formula	symmetry	system	method	result
DyFeGe2O7	C2/m, monoclinic	-	r2SCAN+U	formation energy -2.37 eV/atom
Rb2TlPaI8	P-1, triclinic	-	r2SCAN+rVV10	energy above hull 27 meV/atom; cohesive energy 3.07 eV/atom; density 4.94 g/cm³; formation energy with spin-orbit coupling -1.178 eV/atom
TmAuGe	P6_3mc, hexagonal	-	DFT (r2SCAN)	mean Bader charge (Tm) 1.70 e; mean Bader charge (Au) -1.22 e; mean Bader charge (Ge) -0.48 e
SrPd	Pnma	-	DFT (r2SCAN)	volume 27.2 Å³/atom
Rb2AgBrCl6	I4/mmm, tetragonal	-	r2SCAN+rVV10	mean Bader charge (Rb) 0.90 e; mean Bader charge (Ag) 0.75 e; mean Bader charge (Br) 0.52 e; mean Bader charge (Cl) -0.51 e
CaPt7Sb2P2	I4/mmm, tetragonal	-	DFT (r2SCAN)	permittivity at 633 nm (ε1) -1.3; permittivity at 633 nm (ε2) 24
MgIn4Bi	Cmcm, orthorhombic	-	DFT (r2SCAN)	mean Bader basin volume (Mg) 10.1 Å³; mean Bader basin volume (In) 29.0 Å³; mean Bader basin volume (Bi) 36.2 Å³
Ba2TiOF6	Cc, monoclinic	-	GW (G₀W₀@r2SCAN)	calculated band gap 7.16 eV
Sc6Mg5Ge	Cmmm, orthorhombic	-	DFT (r2SCAN)	shear modulus 31.8 GPa; Young's modulus 80.2 GPa; Poisson ratio 0.26; density 2.90 g/cm³; hydrostatic bulk modulus 56.1 GPa; universal anisotropy index 4.0
HoZn3P3	P6_3/mmc, hexagonal	-	DFT (r2SCAN)	mean Bader charge (Ho) 1.79 e; mean Bader charge (Zn) 0.67 e; mean Bader charge (P) -1.26 e
Sr2Zn3InGe4	P-4m2, tetragonal	-	DFT (r2SCAN)	volume 21.6 Å³/atom
TaAlB4	P6/mmm, hexagonal	-	DFT (r2SCAN)	interband ε2 (3 eV) 22; interband ε2 (5 eV) 9.4
AgIn	Pmmn	-	DFT (r2SCAN)	states at the Fermi level 0.28 per eV per atom
Sr3FeTiO7	I4mm, tetragonal	-	r2SCAN+U	site moments (Fe) 3.49 μB
CaZn2GaGe	Imm2, orthorhombic	-	DFT (r2SCAN)	volume 18.8 Å³/atom
Gd2CBr	P6_3/mmc, hexagonal	-	DFT (r2SCAN)	reflectance (450 nm) 29 %; reflectance (550 nm) 22 %; reflectance (633 nm) 23 %; reflectance (650 nm) 23 %
CsMnPuI6	P312, trigonal	-	r2SCAN+U+rVV10	sizes of spin moments (with spin-orbit coupling, Mn) 4.63 μB; sizes of spin moments (with spin-orbit coupling, Pu) 4.75 μB
CuFeAlSe4	P4_122, tetragonal	-	DFT (r2SCAN)	states at the Fermi level per eV per atom of its element (Cu 3d) 0.14; states at the Fermi level per eV per atom of its element (Fe 3d) 0.25; states at the Fermi level per eV per atom of its element (Al 3p) 0.024; states at the Fermi level per eV per atom of its element (Se 4p) 0.16
Ni2PtSe6	C2/m, monoclinic	-	r2SCAN+rVV10	nearest neighbours (Ni–Se) 2.38 Å; nearest neighbours (Pt–Se) 2.49 Å
LiTlPaS3	Cmcm, orthorhombic	-	DFT (r2SCAN)	mean electron effective mass 6.00 m_e
Mg5AuIn2	Pbam	-	DFT (r2SCAN)	formation energy -0.25 eV/atom
Y3Bi2Sb	P-3m1, trigonal	-	r2SCAN+rVV10	electrons per atom (filled shells, Y 4d) 1.9; electrons per atom (filled shells, Bi 6s) 1.6; band centre from the Fermi level (filled shells, Bi 6s) -10.81 eV; electrons per atom (filled shells, Bi 6p) 3.9; band centre from the Fermi level (filled shells, Bi 6p) -2.25 eV; electrons per atom (filled shells, Sb 5s) 1.5
Sr2CaPd3Sb4	P-4m2, tetragonal	-	r2SCAN+rVV10	field gradient Vzz (Sr) 3.15 ×10²¹ V/m²; field gradient's asymmetry (Sr) 0.21; quadrupole coupling size (Sr) 23.3 MHz; highest NQR line (Sr) 3.86 MHz; field gradient Vzz (Ca) -0.24 ×10²¹ V/m²; field gradient's asymmetry (Ca) 0.00
Mn2CuSn2	Pmma	-	DFT (r2SCAN)	largest spin moment within a sphere 3.52 μB; best other order less best altermagnet -35 meV per magnetic atom
Cs3SbO3	P2_13, cubic	Mössbauer hyperfine parameters of 121Sb	r2SCAN+rVV10	isomer shift against InSb (Sb) 1.25 mm/s; quadrupole coupling (Sb) 11.63 mm/s; field gradient Vzz (Sb) -26.5 ×10²¹ V/m²; field gradient's asymmetry (Sb) 0.00
Rb4CuAgAs2	C2/m	-	r2SCAN+rVV10	hydrostatic bulk modulus 22.2 GPa
C6H11N7O4	P-1, triclinic	-	r2SCAN+rVV10	mean Bader basin volume (C) 5.3 Å³; mean Bader basin volume (H) 2.5 Å³; mean Bader basin volume (O) 17.6 Å³; mean Bader basin volume (N) 14.8 Å³
V2GaN MAX phase	-	-	DFT (r2SCAN)	states at the Fermi level 0.68 per eV per atom
K2NiRhF6	I4/mmm, tetragonal	-	r2SCAN+U	electrons per atom (filled shells, K 3p) 6.0; band centre from the valence band top (filled shells, K 3p) -13.03 eV; electrons per atom (filled shells, Ni 3d) 8.1; band centre from the valence band top (filled shells, Ni 3d) -3.75 eV; electrons per atom (filled shells, Rh 4d) 7.5; band centre from the valence band top (filled shells, Rh 4d) -1.23 eV
Co2(AsO4)(OH)	Pnnm	-	r2SCAN+U	calculated least direct gap 2.55 eV
TlGdS2	P6_3/mmc, hexagonal	-	r2SCAN+rVV10 shifted to the HSE06 gap	refractive index at 589 nm (across c) 2.78; refractive index at 589 nm (along c) 2.84
BaRhAgSb2	P4/nmm	-	r2SCAN+rVV10	formation energy -0.75 eV/atom